Calculated properties

According to HSE, MgHgS2 (C2/m) has a theoretical smallest direct gap of 3.160 eV.